Q: What does DD-r²SCANH give for CsVN2 (space group Fd-3m)?
A: The computed E_gap is 1.0 eV.